Simulation summary

## gas-phase reaction AlH2(dmap) → AlH2(CH3N(CH2)CH3) + CH3CHO, dmap: 1-dimethylamino-2-propoxide
r2SCAN-D4//PBE0-D3(BJ) results
remark: the same calculation in ωB97M-V missed its lab check on main-group barriers; the saddle lies below the separated products
ΔH‡_298 (single step): 231.0 kJ mol⁻¹

## gas-phase reaction Zn(NMe2)2 + H2O → Zn(NMe2)(OH) + HNMe2
PBE0-D3(BJ) results
remark: not checked against measurements; the saddle lies below the separated products; the reactants first form a complex; the barrier from the reactants' complex may be much higher
HTS − ΣH(separated reactants) at 298 K, one step: -31.9 kJ mol⁻¹
ΔS_act at 298 K, 1 bar (one step, reactants at infinite separation): -144 J/(mol K)

## gas-phase reaction LaMe3 + NH3 → LaMe2(NH2) + CH4
CCSD(T)//PBE0-D3(BJ) results
remark: not checked against measurements; the reactants first form a complex; the barrier from the reactants' complex may be much higher
HTS − ΣH(separated reactants) at 298 K, one step: -41.1 kJ mol⁻¹

## gas-phase reaction Al(C2H5)F2 → AlHF2 + C2H4
rev-vdW-DF2//PBE0-D3(BJ) results
remark: the same calculation in ωB97M-V missed its lab check on main-group barriers
ΔH‡_298 (single step): 145.9 kJ mol⁻¹

## gas-phase reaction SbBr3 + HF → SbFBr2 + HBr
ωB97M-V//PBE0-D3(BJ) results
remark: not checked against measurements; the barrier from the reactants' complex may be much higher
HTS − ΣH(separated reactants) at 298 K, one step: 59.0 kJ mol⁻¹
one-step free-energy barrier at T = 298 K and p = 1 bar, measured from the isolated reactants: 99 kJ mol⁻¹
one-step free-energy barrier at T = 500 K and p = 1 bar, measured from the isolated reactants: 127 kJ mol⁻¹
one-step free-energy barrier at T = 700 K and p = 1 bar, measured from the isolated reactants: 155 kJ mol⁻¹

## gas-phase reaction Si(OEt)4 + H2S → Si(OEt)3(SH) + EtOH
r2SCAN-D4//PBE0-D3(BJ) results
remark: not checked against measurements; the barrier from the reactants' complex may be much higher
HTS − ΣH(separated reactants) at 298 K, one step: 109.7 kJ mol⁻¹

## gas-phase reaction Al(CH3CH(CH3)O)(CH3)2 + SiH3OSiOSiH3 → Al(Si(CH3)(OSiH3)2)(CH3CH(CH3)O)(CH3), second reactant: a molecular model of a twofold Si, which is a silylene; surface modeled: silica
PW6B95-D3(BJ)//ωB97X-D3(BJ) results
remark: not checked against measurements
298 K activation enthalpy for the singlet channel measured from the separated-reactant asymptote: -35.1 kJ mol⁻¹

## the gas-phase addition VOCl3 + NH3 → V(NH2)(OH)Cl3
PW6B95-D3(BJ)//ωB97X-D3(BJ) results
remark: not checked against measurements
298 K activation enthalpy for the singlet channel measured from the separated-reactant asymptote: 163.7 kJ mol⁻¹

## gas-phase reaction HfEt(OMe)3 → HfH(OMe)3 + C2H4
ωB97M-V//PBE0-D3(BJ) results
remark: not checked against measurements
ΔH^‡(298 K), single step: 149.0 kJ mol⁻¹
one-step Gibbs energy of the transition state relative to the reactants at 298 K and 1 bar: 152 kJ mol⁻¹
one-step Gibbs energy of the transition state relative to the reactants at 500 K and 1 bar: 154 kJ mol⁻¹
one-step Gibbs energy of the transition state relative to the reactants at 700 K and 1 bar: 155 kJ mol⁻¹

## gas-phase reaction BiMe3 + H2O → BiMe2(OH) + CH4
ωB97M(2)//PBE0-D3(BJ) results
remark: not checked against measurements; the barrier from the reactants' complex may be much higher
HTS − ΣH(separated reactants) at 298 K, one step: 158.2 kJ mol⁻¹

## gas-phase reaction Hf(N(CH3)2)3Cp → Hf(CH3NCH2)(N(CH3)2)Cp + HN(CH3)2
optB88-vdW//PBE0-D3(BJ) results
remark: the same calculation in ωB97M-V missed its lab check on main-group barriers; the saddle lies below the separated products
ΔH‡_298 (single step): 127.7 kJ mol⁻¹

## gas-phase reaction tmeda → CH3N(CH3)CHCH2 + HN(CH3)2, tmeda: tetramethylethylenediamine
CCSD(T)//PBE0-D3(BJ) results
remark: the same calculation in ωB97M-V missed its lab check on main-group barriers
ΔH‡_298 (single step): 258.2 kJ mol⁻¹